First-principles data

| crystal | space group | case | theory | remark | electron effective mass [m_0] |
|---|---|---|---|---|---|
| K$_2$AgAsSeS$_3$ | Cm, no. 8 | - | GGA-PBEsol | doubtful | 0.33 |
| Y$_3$ScO$_6$ | R3, no. 146 | -0.8% strain applied along the [0001] axis | HSE | - | 0.61 |
| CuCNS | P6$_3$mc, no. 186 | -2.4% strain applied along the [1$\bar{1}$00] axis | GLLB-SC | doubtful | 0.84 |
| KInBa$_2$Br$_6$ | R3, no. 146 | - | BLYP | - | 1.17 |
| ordered Sr$_2$CaSn$_{0.5}$Ge$_{0.5}$Se$_4$ | C2/m, no. 12 | [001]–[010] shear strain: +1.2% | r²SCAN | - | 0.32 |
| ordered Ga$_{0.2}$Al$_{0.8}$Sb$_{0.4}$As$_{0.6}$ | I$\bar{4}$m2, no. 119 | - | r²SCAN | - | 0.18 |
| Pb$_2$SnS$_2$Te | P$\bar{3}$m1, no. 164 | - | TASK | - | 0.18 |
| C$_5$N$_4$ | R3c, no. 161 | under 2 GPa | PBEsol+D3(BJ) | - | 1.69 |
| C$_{14}$H$_8$Se$_2$ | Pbca, no. 61 | under 2 GPa | HISS | - | 1.53 |
| Na4GaI5 | C2/m | - | r²SCAN | doubtful | 0.57 |
| LiGaGeSe$_4$ | I$\bar{4}$, no. 82 | - | GAM | - | 0.27 |
| CoAsO$_4$ | P2/m, no. 10 | - | r²SCAN | - | 1.07 |
| LaSb$_2$O$_4$Cl | P4/mmm, no. 123 | - | PBEsol+SOC | - | 0.27 |
| LiCd$_2$InSe$_4$ | I$\bar{4}$2m, no. 121 | (001) plane strained biaxially by +3% | HSE | - | 0.17 |
| Cd3Zn2Te4Se | Cm | at 1.5 GPa | GGA-PBEsol | - | 0.07 |
| Y$_2$Se$_3$ | P$\bar{3}$m1, no. 164 | - | HISS | - | 0.37 |
| La$_2$OSeF$_2$ | R$\bar{3}$m, no. 166 | under 16 GPa | GGA-PBEsol | - | 1.30 |
| Na2GeN2 | C2/m | - | r²SCAN | - | 0.32 |
| ordered Zr$_{0.75}$Hf$_{0.25}$O$_2$ | Pmm2, no. 25 | [100]–[010] shear strain: +4.5% | GGA-PBEsol | - | 0.76 |
| HfTiMo2O10 | P-1 | +1.6% uniaxial strain along [001] | GGA-PBEsol | - | 1.02 |
| ordered Mg$_{0.25}$Hg$_{0.75}$Te | P$\bar{4}$m2, no. 115 | - | TASK | - | 0.06 |
| C$_{14}$H$_{12}$F$_{12}$I$_2$N$_2$ | P$\bar{1}$, no. 2 | under 2 GPa | HISS | doubtful | 4.23 |
| CdTiO$_3$ | I4/mcm, no. 140 | - | vdW-DF-C09 | - | 0.32 |
| SnPtS$_4$ | P$\bar{4}$m2, no. 115 | - | mBEEF | - | 0.65 |
| Cs3NaAu2Sb2 | Pm | - | v2-sregTM | - | 0.52 |
| 2H delafossite AgAlO$_2$ | - | [0001]–[11$\bar{2}$0] shear strain: +6.75% | AM05 | - | 0.48 |
| InGa6P7 | I-4m2 | - | TM | - | 0.33 |
| RbAlSe2O8 | P-3m1 | at 8 GPa | TASK | - | 0.59 |
| Ba$_2$BiNbO$_6$ | C2/m, no. 12 | - | GGA-PBEsol | - | 0.48 |
| AuZnI3 | C2/m | - | vdW-DF | - | 0.18 |
| C$_{14}$H$_4$S$_{12}$ | P$\bar{1}$, no. 2 | ε$_{biax}$ = -3% in the (001) plane, all other strains zero | rVV10 | - | 2.21 |
| BeCu$_2$SiS$_4$ | Aem2, no. 39 | - | DFT-LDA | - | 0.45 |